Relaxed structures from a DFT study of the gas-phase protolysis Hf(N(CH3)2)4 + CH3OH → Hf(N(CH3)2)3(CH3O) + HN(CH3)2

They can include metastable forms and fragments. Learned potentials proposed many of the starting structures.

The products' complex (9 C, 28 H, 1 Hf, 4 N and 1 O atoms, singlet), relaxed in ωB97X-D3(BJ):
43
pbc="F F F"
Hf -0.183 0.234 -0.025
C 1.205 1.402 2.573
H 0.178 1.263 2.952
H 1.893 0.881 3.273
H 1.428 2.486 2.656
N 1.325 0.925 1.217
C 2.634 1.189 0.655
H 3.439 0.654 1.2
H 2.887 2.269 0.673
H 2.676 0.867 -0.399
C 0.016 2.927 -1.342
H 0.98 3.455 -1.497
H -0.741 3.434 -1.976
H -0.277 3.095 -0.29
N 0.117 1.511 -1.626
C 0.513 1.256 -2.99
H 0.598 0.174 -3.167
H -0.215 1.665 -3.722
H 1.496 1.715 -3.23
C 1.455 -2.172 -1.218
H 1.405 -3.248 -0.944
H 2.214 -1.705 -0.568
H 1.835 -2.123 -2.259
N 0.182 -1.508 -1.068
C -0.85 -2.065 -1.915
H -1.797 -1.511 -1.788
H -1.06 -3.131 -1.685
H -0.586 -2.013 -2.991
C -1.902 -2.088 1.575
H -2.739 -1.444 1.275
H -1.639 -2.743 0.732
H -2.204 -2.72 2.43
N -0.741 -1.247 1.892
C 0.406 -2.047 2.337
H 1.241 -1.382 2.589
H 0.721 -2.694 1.505
H 0.159 -2.684 3.205
C -3.039 1.567 -0.155
H -3.999 1.017 -0.164
H -3.203 2.51 0.401
H -2.788 1.83 -1.199
O -2.033 0.801 0.447
H -1.009 -0.603 2.63

The reactants' complex (9 C, 28 H, 1 Hf, 4 N and 1 O atoms, singlet), relaxed in ωB97X-D3(BJ):
43
pbc="F F F"
Hf 0.05 -0.102 0.036
C -0.484 1.351 2.691
H -1.48 1.058 2.321
H -0.348 0.871 3.682
H -0.493 2.448 2.86
N 0.547 0.956 1.75
C 1.867 1.277 2.245
H 2.072 0.79 3.221
H 2.003 2.369 2.402
H 2.645 0.947 1.54
C -1.148 0.592 -2.758
H -2.185 0.322 -3.047
H -0.835 1.421 -3.429
H -0.508 -0.278 -2.987
N -1.044 0.944 -1.361
C -1.893 2.055 -0.994
H -1.79 2.282 0.08
H -1.642 2.982 -1.552
H -2.966 1.844 -1.185
C 2.673 -1.851 -0.514
H 2.817 -2.752 0.117
H 3.144 -1.005 0.013
H 3.247 -2.024 -1.449
N 1.273 -1.586 -0.769
C 0.619 -2.714 -1.406
H -0.453 -2.508 -1.56
H 0.687 -3.638 -0.796
H 1.061 -2.942 -2.398
C -2.866 -1.393 0.329
H -3.071 -0.717 -0.515
H -3.082 -2.43 -0.008
H -3.596 -1.163 1.134
N -1.502 -1.239 0.772
C -1.178 -2.109 1.883
H -0.125 -1.971 2.191
H -1.307 -3.181 1.63
H -1.804 -1.902 2.776
C 1.789 2.533 -1.08
H 2.733 2.984 -1.425
H 0.984 2.712 -1.809
H 1.499 2.975 -0.118
O 1.959 1.132 -0.844
H 2.132 0.662 -1.67
